Simulation summary

A free-standing 0.62 nm diameter [0001] nanowire of Pt2Al3 [P-3m1] (10 atoms per repeat, as Al6Pt4, 300 K, current along the wire) was studied in PBEsol on rescaled r²SCAN geometries (remark: not checked against measurements), where its G_ball (ΔE_F = -0.2 eV) equals 2.40 G₀, its G_ball (ΔE_F = -0.1 eV) equals 1.38 G₀, its G_ball (ΔE_F = +0.1 eV) equals 0.590 G₀ and its G_ball (ΔE_F = +0.2 eV) equals 1.12 G₀.
the decomposition of adsorbed SiHCl3 to adsorbed SiCl3 and adsorbed H on silicon-terminated tetragonal MoSi2(112) with 16.9 extra silicon atoms preadsorbed per square nanometer (cell cross-section 1.24 nm^2) was studied in harmonic transition-state theory on optB88-vdW//rev-vdW-DF2 (remark: the same calculation in rev-vdW-DF2 missed its lab check on clean surfaces' barriers; the surface itself rearranges; the layer rearranges into a lower form than its reference; the layer has a lower arrangement that the search missed; counts from the reactant's rearranged layer; may be too fast, as any rise to the separated fragments isn't counted), where its log10(k_1/s⁻¹), forward step, T = 200 °C equals 9.2, its log10(k_1/s⁻¹), forward step, T = 300 °C equals 9.8 and its log10(k_1/s⁻¹), forward step, T = 400 °C equals 10.2.
Within HSE06 on r²SCAN geometries, a Zn atom (neighbours O at 1.95, 1.98 and 2.02 Å; H at 1.75 Å; nearest metal Zn at 3.11 Å; 1.75 Å from the defect) at interstitial H (charge -1; as H on metal; nearest metals Zn at 1.7 Å, In at 1.9 Å, Zn at 2.9 Å, Zn at 3.4 Å and Ga at 3.5 Å) in a-InGaZnO (In:Ga:Zn = 2:1:3) (remark: such values missed their lab check; a learned potential made the glass; usually not the lowest form at this charge; includes a lasting rearrangement of the glass) is found to have a ⁶⁷Zn quadrupole coupling constant (C_Q) of 14.5 MHz and a quadrupolar asymmetry parameter η_Q of 0.76.
Within rev-vdW-DF2, CoCp2 adsorbed on bare Pt(111) (non-dissociative adsorption, θ = 0.94 nm⁻²) (remark: the same calculation in r2SCAN+rVV10 missed its lab check; partly dissociated, with a bond stretched by over 18%) is found to have an adsorption energy E_ads (negative = exothermic) of -2.59 eV.
Within PBEsol ΔSCF on r²SCAN+rVV10 geometries, a surface Rh atom (bonded to 9 Rh, and to Cl and Si of the adsorbate; 0.1 Å above the adsorbate-free surface's top heavy atom) beside reacted SiHCl3 (split into Cl2Si (on Rh), H (on Rh) and Cl (on Rh)) on adsorbate-free Rh(111) (1.01 nm⁻² coverage) (remark: its lab check passed, but had no case like this; other products may be lower) is found to have a binding energy of the Rh 3d5/2 photoemission line (zero at the Fermi level, calibrated using one measured line) of 306.95 eV and a rhodium 3d5/2 core-electron binding energy shift (ΔCEBE) from the same level in the substrate of -0.27 eV.
Within r²SCAN, Mg diffusion by exchange with a vacancy in MoC (molybdenum monocarbide) [P-6m2, No. 187] (on the Mo sublattice, in a pair with one Mo vacancy) (remark: not checked against measurements) is found to have a solute–vacancy binding energy (positive = attractive) of 0.51 eV.
the surface reaction Ta(CH3OH)(CH3O)4(NH2)* → Ta(CH3O)4(NH2)* + CH3OH* on the N termination of ε-phase TaN(10-11) was studied in RPBE//rev-vdW-DF2 (remark: this method puts whole depositions too far uphill; a bond is so stretched that an adsorbate may be little more than its pieces), where its reaction energy at infinite separation of the adsorbed species equals -0.99 eV.
a 2-atom Pd cluster on 4H-SiC(0001), with one H on each top Si atom (lowest form found, including any reaction with the surface) was studied in r²SCAN+rVV10 (remark: this method missed its lab check; it reacts with the surface, and a lower structure may well be missing), where its energy gain per atom on clustering of isolated adatoms (positive if clustering is favourable) equals 0.52 eV and its E_bind per atom, free-atom reference (positive = stable) equals 3.24 eV.
An In atom (bonded to 5 O; to 6 O without the defect; 2.55 Å from the defect) at an O vacancy holding one H (charge +1; as H on metal; the missing O was bonded to 2 In and 2 Ga; nearest metals Ga at 1.9 Å, In at 2.3 Å, Ga at 2.4 Å, In at 2.5 Å and Ga at 3.4 Å) in amorphous ternary oxide containing indium and gallium in a mole ratio of 3 to 1 was studied in r²SCAN (remark: not checked against measurements; a learned potential made the glass; the structure isn't a minimum in HSE06; includes a lasting rearrangement of the glass; without the cell's charged background, about 0.2 eV higher per unit of positive charge; with the core hole its sign may differ), where its initial-state In 1s core-level shift (CLS) from the mean In binding energy in the defect-free film equals 0.20 eV and its initial-state indium 1s core-electron binding energy minus that of the same atom without the defect equals 0.29 eV.
hydrogen atom adsorbed on Co/Si-terminated CoSi (100) at a PF3 precoverage of 4.3 per nm² (cell cross-section 1.17 nm^2) was studied in r²SCAN+rVV10//rev-vdW-DF2 (remark: the same calculation in rev-vdW-DF2 missed its lab check on clean surfaces; the slab's lower magnetic state isn't used), where its E_f [reference species: H2(g)] equals -0.31 eV and its change in adsorbate binding energy from the clean surface (positive = weakened, negative = strengthened) equals -0.03 eV.
Within HSE, a Mn–vacancy defect pair (MnGa–VN) in wurtzite gallium mononitride (charge -1, spin 2, about C1 symmetry, nucleus: Ga with 3 N at 1.95 to 1.98 Å, 2.83 Å from the atom with the most spin) (remark: may be spin-contaminated; the isotropic part lacks core polarization) is found to have a gallium-69 contact hyperfine constant of -69.1 MHz and a ⁶⁹Ga anisotropic hyperfine parameter b (A∥ = a + 2b) of -3.17 MHz.
Within GGA-PBEsol, lithium and hafnium co-doped GaN, hexagonal BN-like polymorph with planarity enforced, 4.17% and 8.33% of cation sites respectively (unstressed, disorder represented by a single Ga42Hf4Li2N48 quasirandom cell) (remark: not checked against measurements) is found to have an a lattice parameter of 3.350 Å and a c-axis lattice parameter of 4.679 Å.